First-principles data

moly disilicide in I4/mmm, Si on the Mo site | r²SCAN + dilute-defect thermodynamics (remark: not checked against measurements; may not be converged with the cell's size) | Arrhenius formation energy at 300 °C at exact stoichiometry 4.02 eV | effective defect formation energy E_f,eff from the local Arrhenius slope of concentration at 300 °C, off-stoichiometric with 0.2 at.% excess Mo 9.33 eV | effective defect formation energy E_f,eff from the local Arrhenius slope of concentration at 300 °C, off-stoichiometric with 0.2 at.% excess Si 0.43 eV